r²SCAN+rVV10 with HSE06 band edges predicts that a H_i center in tetragonal BiAl2Se4 (bismuth aluminum selenide) (P4/nnc) (in the growth that favours it most) has a defect formation energy at mid-gap of 1.74 eV.
r²SCAN with HSE06 band edges predicts that K on Ba's site in Ba2SrO3 (Immm) (remark: further charges may be stable) has a zero-phonon line for electron capture in charge state 0 of 3.13 eV, a lattice reorganization energy λ (e⁻ capture, initial q = 0) of 0.79 eV, an avg. phonon energy (e⁻ capture at q = 0) of 33 meV, a lower bound on the Huang–Rhys factor S for electron capture in charge state 0 of 24.2, a classical NMP barrier (e⁻ capture, initial charge state 0) of 1.73 eV and an emission maximum assuming radiative electron capture by a center of charge 0 of 2.34 eV.